First-principles data

Calculations on a C atom (in C2H6Al; bonded to 3 H and Al; one of 2 alike) of reacted AlMe3 (split into C2H6AlCl (with Cl from the slab, with no bond to the surface) and CH3 (on Si)) on Si(111), with one Cl on each top Si atom (coverage 0.87 per nm²) with r²SCAN+rVV10 (remark: other products may be lower) yield a shortest bond length C-H of 1.09 Å, a longest bond length C-H of 1.10 Å, a bond length C-Al of 1.94 Å and a height above the adsorbate-free surface's top heavy atom of 3.0 Å.